Q: What does LAK on r²SCAN geometries give for an O atom (bonded to 3 In and 1 Ga; to 2 In and 1 Ga without the defect; 3.78 Å from the defect) at an O vacancy (charge +2; the missing O was bonded to 3 In and 1 Ga; nearest metals In at 2.3 Å, Ga at 2.4 Å, In at 2.6 Å, In at 2.8 Å and In at 3.8 Å) in amorphous In-Ga mixed oxide with a molar In-to-Ga ratio of 1:1 (remark: such values missed their lab check; a learned potential made the glass)?
A: The electric quadrupole coupling constant C_Q of the O-17 nucleus is -2.87 MHz.

Task: estimate the PBEsol on r²SCAN geometries result for Au on Os's site at the I2 stacking fault on (0001) in Os [P63/mmc] (remark: not checked against measurements; the reference site may not be converged).
Answer: segregation energy at the site closest to the fault plane (negative = bound) -0.740 eV

Task: estimate the DFT (LDA) result for Si,Ce-codoped polar orthorhombic Hf$_{0.5}$Zr$_{0.5}$O$_2$ (Pca2₁) with 3.12% Si and 3.12% Ce on the cation sites (fully relaxed, single Hf$_{15}$Zr$_{15}$SiCeO$_{64}$ SQS) (remark: not checked against measurements).
Answer: mean optical dielectric constant 5.39

Q: What does binary-encounter-Bethe (BEB) theory on G0W0 levels//ωB97X-D3(BJ) give for gaseous BH(OH)2 (name: dihydroxyborane) (remark: this method missed its lab check)?
A: The maximum of the total ionization cross section σ$_{ion}$(E) for electron collisions is 5.89 Å².

Q: What does ωB97X-D3(BJ) give for the complex of Mo(C$_2$H$_5$)$_2$Cl$_2$ with Zn(C$_2$H$_5$)Cl formed when Mo(C$_2$H$_5$)Cl$_3$ and Zn(C$_2$H$_5$)$_2$ exchange ligands in the gas phase (in the S = 1 spin state)?
A: The Mayer bond order for the additional inter-reactant Cl-Zn bond is 0.48, the Hirshfeld charge of the first reactant fragment is -0.22 e and the α minus β electron population on the first reactant's atoms is 1.95.

Task: estimate the HSE06 on r²SCAN+rVV10 geometries result for antipolar orthorhombic (Pbca) ZrO2 with Sr on 6.25% of the cation sites and Ta on 12.5% of the cation sites (stress-free, one quasi-random Zr26Ta4Sr2O64 cell) (remark: not checked against measurements).
Answer: ΔE relative to the polar Pca2_1 phase -1.1 meV per formula unit

Q: What does DFT-r2SCAN give for diffusion of the pair of substitutional C and a vacancy on Si sites along the coincidence interface of tetragonal WSi2(110) with Ti-terminated TiN(111) (near-coincidence 4:9 cell, rotated through 0.2°, TiN layer under 1.2% and 0.4% in-plane strain) (remark: this method missed its lab check; an idealized interface)?
A: The energy of the defect at the boundary minus that of the same defect in bulk WSi$_2$ is -1.30 eV.

Task: estimate the harmonic transition-state theory on RPBE//rev-vdW-DF2 result for the reaction ZrCpCl3* + SiCl3* → ZrCpCl2* + SiCl4* on Si-terminated ZrSi2(021) (axes c < a < b) (remark: only an estimate, as no saddle converged; further bonds break past the saddle).
Answer: common logarithm of the rate constant of the forward reaction in s⁻¹ per site, at 200 °C and unit coverages 1.6, common logarithm of the rate constant of the forward reaction in s⁻¹ per site, at 300 °C and unit coverages 3.5, common logarithm of the rate constant of the forward reaction in s⁻¹ per site, at 400 °C and unit coverages 4.8 and log10 of the reverse reaction rate per site in s⁻¹ at unit coverages and 300 °C 6.0

Q: What does PBEsol at r²SCAN's lattice give for C on N's site next to C on N's site in wurtzite AlN [P63mc] (charge +3, Cs symmetry)?
A: The d(C–C) at the defect is 1.352 Å.

Task: estimate the DFT-HSE06 result for a substitutional Mg impurity at the Ge site in α-quartz germanium oxide (charge +1, spin 3/2, about C2 symmetry, nucleus: O with 2 Ge at 1.73 to 1.75 Å, 2.68 Å from the atom with the most spin, mean of 2 alike) (remark: a lower, rearranged state exists; the ground state is unsure).
Answer: oxygen-17 hyperfine interaction tensor eigenvalue closest to zero 1.31 MHz, ¹⁷O A-tensor eigenvalue of intermediate magnitude 1.48 MHz, ¹⁷O principal hyperfine coupling constant (largest in magnitude) -7.67 MHz and core-polarization contribution to the ¹⁷O isotropic hyperfine coupling constant 2.40 MHz

Task: estimate the HSE06-D3(BJ)//r²SCAN+rVV10 with a ωB97M-V cluster correction result for the etch step (*O)3SiCl + HCl(g) + H2O(g) → (*O)2SiCl2 + *OH + H2O(g) (HCl breaking the Si-O back bond, with H2O as the proton's relay) on α-cristobalite SiO$_2$(101) surface with a coverage of 4.9 Cl/nm² (1.63 nm² surface cell) (remark: not checked against measurements).
Answer: total adsorption energy of the two co-adsorbed reactants (negative for exothermic adsorption) -0.58 eV, ΔE (separated reactants → separated products) 1.31 eV and ΔE$_{rxn}$ from isolated reactants to adsorbed products (before desorption) 0.90 eV

Task: estimate the DFT-r2SCAN result for V dopant on the Si lattice site at the Shockley partial with 90° between its line and Burgers vector in Si (silicon) [Fd-3m] (Burgers vector 1/6⟨112⟩, line along ⟨110⟩, glide plane (111), core structure: glide set, with the single-period reconstruction, one defect per 15.4 Å of line) (remark: this method missed its lab check; the clean core has a lower form, which was corrected for).
Answer: defect–dislocation binding energy at E$_F$ = E$_V$ + 0.08 eV, positive for attraction 1.44 eV and defect–dislocation binding energy at E$_F$ = E$_V$ + 0.59 eV, positive for attraction 1.10 eV

Q: What does DFT-HSE06 give for a substitutional Mn impurity at the Ga site complexed with a substitutional Cd impurity at the Ga site in wurtzite gallium(III) nitride (charge +1, spin 1, about Cs symmetry, nucleus: Mn with 4 N at 1.74 to 1.83 Å, part of the defect and with the most spin) (remark: transition-metal guests' couplings missed their lab check; the orbital term is left out, and may be large)?
A: The ⁵⁵Mn isotropic hyperfine coupling constant is -71.6 MHz and the A$_{aniso}$(⁵⁵Mn) (A∥ = A$_{iso}$ + 2A_aniso) is -15.1 MHz.

Q: What does HSE06 (partly with r²SCAN force constants) + T-matrix and Boltzmann transport give for a substitutional vanadium impurity at the Zn site in ZnInGaO$_4$ (indium gallium zinc oxide) [R3m] (ordered structure, charge state +1, 2 unpaired electrons, free-carrier scattering neglected, defect concentration 1 × 10²⁰ cm⁻³) (remark: the same calculation in r2SCAN missed its lab check on dopants that give free carriers; the defect's scattering is probably a little low; leaves out scattering by the defect's spin or reorientation; the real, disordered material conducts heat much less well)?
A: The mode-averaged phonon-defect scattering rate at ν = 0.5 THz is 0.0015 ns⁻¹, the mode-averaged phonon-defect scattering rate at ν = 1 THz is 0.035 ns⁻¹, the mode-averaged phonon-defect scattering rate at ν = 1.5 THz is 0.32 ns⁻¹, the mode-averaged phonon-defect scattering rate at ν = 2 THz is 1.2 ns⁻¹, the mode-averaged phonon-defect scattering rate at ν = 3 THz is 21 ns⁻¹ and the mode-averaged phonon-defect scattering rate at ν = 4 THz is 17 ns⁻¹.

Task: estimate the ωB97M-V/SMD//B3LYP-D4 result for HF$_2$⁻-mediated In–O bond scission in the In$_2$O$_3$ model cluster InCl$_2$(H$_2$O)-OIn(OH)$_2$(H$_2$O) in water (with 3 more explicit water molecules and 1 mol dm⁻³ etchant, entering group attaches to the metal first, not the most favourable route found) (remark: this method missed its lab check; the metal has fewer neighbors than in many solids, so may react far more easily than its film; the metal may hold too few waters; ωB97M-V's barriers on metals are below measured ones; forms with a further bridge, which can be much lower, were left out).
Answer: Gibbs free energy barrier at 25 °C (largest rise from the reactants or any preceding minimum) 47.7 kJ mol⁻¹

Task: estimate the r²SCAN+rVV10 result for Sr and Sn co-doped wurtzite AlN (25% and 25% of cation sites, respectively) (fully relaxed, single Al$_{24}$Sr$_{12}$Sn$_{12}$N$_{48}$ SQS) (remark: this method missed its lab check; the gap is narrow, which makes responses unsure).
Answer: optical dielectric constant normal to the c-axis 5.60 and high-frequency dielectric constant parallel to the c axis 5.82

Q: What does ωB97X-D3(BJ) give for the RhF$_6$ + Zn(C$_2$H$_5$)$_2$ → Rh(C$_2$H$_5$)F$_5$ + Zn(C$_2$H$_5$)F TS (ligand exchange, gas phase) (quartet path, step 2 of 2)?
A: The Rh–F separation for the bond that undergoes scission in the reaction is 4.63 Å, the Mayer bond order of the Rh–F bond broken in the reaction is 0.00, the Zn–C separation for the bond that undergoes scission in the reaction is 2.99 Å, the Mayer bond order of the Zn–C bond broken in the reaction is 0.11, the Rh–C distance (bond formed in the reaction) is 2.95 Å and the Rh-C MBO (bond formed on reaction) is 0.12.

Task: estimate the r²SCAN+rVV10 result for the band of the C-C stretch of CH3 bonded to C (the 3rd highest in wavenumber of 3 such; 2 modes per cell) at the reacting site after the step N-H* + Mo(NtBu)2(NMe2)2 → N-Mo(NtBu)2(NMe2)* + HNMe2 on β-Si$_3$N$_4$(0001) functionalized with NH$_2$ at 6.0/nm² and NH at 6.0/nm² (cell area 1.5 nm²) (remark: such values missed their lab check in r2SCAN+rVV10; the product may have lower forms).
Answer: intensity-weighted harmonic frequency ΣI_iω_i/ΣI_i 813 cm-1 and harmonic frequency with H replaced by D 703 cm-1

Q: What does DD-RSH-CAM give for a substitutional Co impurity at the Ga site in CuAu-ordered Ga$_{0.5}$Al$_{0.5}$As [P-4m2] (alloy with ordered site occupancies) (remark: this method missed its lab check)?
A: The max. stable charge state q is 0.00 e and the lowest stable charge state is -1 e.

Task: estimate the ωB97M-V/C-PCM//B3LYP-D4 result for OH⁻-mediated In–As bond scission in the InAs model cluster In(OH)$_2$(H$_2$O)-AsH$_2$ in water (4 more waters included explicitly, 1 mol dm⁻³ etchant, proceeds by hydrolysis) (remark: this method missed its lab check; the metal has fewer neighbors than in many solids, so may react far more easily than its film; the metal may hold too few waters; ωB97M-V's barriers on metals are below measured ones).
Answer: Gibbs free energy barrier at 25 °C (largest rise from the reactants or any preceding minimum) 108.6 kJ mol⁻¹ and base-10 logarithm of the per-bond Eyring rate in s⁻¹ at 25 °C and an etchant concentration of 1 mol L⁻¹ -6.2

Q: What does DD-PBE0 give for H interstitial in an amorphous In-Sc mixed oxide (In:Sc = 5:1 by moles of metal) (site mean) (remark: a learned potential made the glass; not checked against measurements; in r2SCAN it would probably ionise first at some sites)?
A: The smallest activation energy for an elementary H jump between metal cations, charge state -1 is 0.79 eV.

Task: estimate the HSE06 on r²SCAN geometries result for orthorhombic Pmc2₁ MgZnO$_2$ with Sb at 2.6×10²¹ cm⁻³ on 12.5% of Mg sites (ordered alloy, periodic neutral dopants, undoped r2SCAN lattice, site symmetry m, no SOC) (remark: not checked against measurements; the host is distorted throughout the cell; another form is close in energy, and other methods may prefer it).
Answer: mean energy of the majority-spin Sb p level in the conduction band (above the valence band edge) 5.42 eV, bottom of the majority-spin Sb p level in the conduction band (above the valence band edge) 4.64 eV, top of the majority-spin Sb p level in the conduction band (above the valence band edge) 6.01 eV, filling of the majority-spin Sb p level in the conduction band 0.0 % and share on Sb of the majority-spin Sb p level in the conduction band 37 %

Q: What does DFT-HSE06 give for an O vacancy near the interface of orthorhombic HfO2(100) on amorphous Al2O3 (2.1 Å into the orthorhombic HfO2 from interface 2, at a site bonded to 3 Hf) (remark: one site in one model; shallow levels aren't counted)?
A: The lowest-formation-energy charge state at the VBM of orthorhombic HfO$_2$ is 2 e and the stable charge q for E$_F$ at the CBM of orthorhombic HfO$_2$ is -2 e.

Task: estimate the PBEsol on HSE06 geometries result for a substitutional N impurity at the O site complexed with a substitutional Ca impurity at the Hf site in baddeleyite-type hafnium dioxide (charge +2, spin 1/2, on the O site with 3 Hf at a mean 2.08 Å, about C1 symmetry, nucleus: Hf with 7 O at 2.05 to 2.22 Å and 1 N at 2.60 Å, 2.6 Å from the atom with the most spin) (remark: the isotropic part lacks core polarization).
Answer: ¹⁷⁷Hf isotropic hyperfine parameter a$_{iso}$ 3.13 MHz and ¹⁷⁷Hf dipolar HFC A$_{dip}$ (A∥ = A$_{iso}$ + 2A_dip) 2.05 MHz

Task: estimate the rev-vdW-DF2//r²SCAN+rVV10 result for a neutral Te atom on Si's site in clean silicon (111) surface with a 2×2 array of adatoms (1.54 nm² surface cell) (remark: r2SCAN+rVV10 missed its lab check; includes a rearrangement of the surface).
Answer: ΔE$_{seg}$(6→adatom), negative = favourable -2.85 eV, sixth-to-top-layer segregation energy for the site under an adatom, negative if favorable -1.94 eV, segregation energy L6 → L1 (3-fold), negative = favourable -2.23 eV, subsurface segregation energy from layer 6 to layer 2, negative if favored -0.94 eV and E(layer 3) − E(layer 6) -0.58 eV

Q: What does HSE06 (partly with r²SCAN force constants) + T-matrix and Boltzmann transport give for a Fe interstitial in diamond (carbon) (q = +2, n$_{def}$ = 1 × 10²⁰ cm⁻³, no scattering by free carriers) (remark: the same calculation in r2SCAN missed its lab check on dopants that give free carriers; from a small supercell, whose images affect the defect strongly)?
A: The κ$_{lat}$ at 300 K with defect-induced IFC changes alone (defect mass set to zero) is 389 W/m·K.

Q: What does PBEsol on r²SCAN geometries give for a substitutional Sn impurity at the vanadium site in V$_2$N (divanadium nitride) [P-31m] (Δμ$_i$ ≤ 0 and vacancy E$_f$ ≥ 0 as the only bounds on the rich limits, no limits from other compounds) (remark: not checked against measurements)?
A: The dissolution energy of Sn from bulk Sn (V-rich) is 4.33 eV and the dissolution energy of Sn from bulk Sn (N-rich) is 2.64 eV.

Q: What does HSE06-D3(BJ)//r²SCAN+rVV10 give for the etch step (*Ge)(*GeH)GeF2 + HF(g) → (*GeH)GeF3 + *GeH (HF breaking the Ge-Ge back bond; once the site has reacted with 1 HF) on H-terminated Ge(110) (one H per surface Ge atom) (1.36 nm² surface cell) (remark: its k-points omit Γ, so the gap may be too wide)?
A: The calculated E$_{gap}$ (thin slab, incl. surface states, before reaction) is 2.41 eV, the highest occupied level of the slab relative to the vacuum level before reaction is -5.42 eV, the LUMO level of the slab before the etch step (E$_{vac}$ = 0) is -3.01 eV, the calculated electronic band gap of the thin slab in the transition structure, with surface states included is 1.76 eV and the calculated E$_{gap}$ (thin slab, incl. surface states, products adsorbed) is 2.42 eV.

Task: estimate the r²SCAN on PBEsol geometries result for substitutional Ni (Au site) at the 1/2⟨110⟩ dislocation of 60° character in Au (gold) [Fm-3m] (slip vector 1/2⟨110⟩ on (111), line sense along ⟨110⟩, one defect per 8.7 Å of dislocation length) (remark: this method missed its lab check in other metals).
Answer: defect–dislocation interaction energy, with attraction counted as positive 0.12 eV

Q: What does r²SCAN ΔSCF on r²SCAN+rVV10 geometries give for an O atom (in C9H21O3Ti; bonded to C and Ti, and to Mo of the surface) of reacted Ti(OiPr)4 (split into C9H21O3Ti (on Mo and O) and C3H7O (on Mo)) on (110) surface of molybdenum with a 2×1 superstructure of oxygen in threefold hollows at half-monolayer coverage (coverage = 0.55/nm2) (remark: not checked against measurements; other products may be lower)?
A: The core-level O 1s binding-energy shift (relative to O bonded to C and Ti in gaseous Ti(OiPr)4, after adding the adsorbate-free surface's work function) is -0.04 eV, the initial-state part of the O 1s shift (relative to O bonded to C and Ti in gaseous Ti(OiPr)4, after adding the adsorbate-free surface's work function) is 2.17 eV and the final-state (screening) part of the O 1s shift (relative to O bonded to C and Ti in gaseous Ti(OiPr)4, after adding the adsorbate-free surface's work function) is -2.21 eV.

Task: estimate the harmonic transition-state theory on r²SCAN+rVV10//rev-vdW-DF2 result for NH$_3$* dissociating to NH$_2$* + H* on Ru(10-15) at 1.2 chd/nm² (1.69 nm² cell, chd: 1,3-cyclohexadiene) (remark: the same calculation in rev-vdW-DF2 missed its lab check on clean surfaces' barriers; any barrier to entering the layer is left out).
Answer: log10(reaction probability per collision from the gas) at 300 °C, site blocking by the layer ignored -0.3

Task: estimate the LAK on r²SCAN geometries result for diamond (Fd-3m) with Tl on 1.56% of the C sites (2.8×10²¹ cm⁻³) (periodic array of neutral dopants, at the undoped r2SCAN lattice, no spin-orbit coupling) (remark: not checked against measurements; one dopant per cell can't show mixed charge states).
Answer: no. of free carriers per dopant (host conduction or valence band) 0.00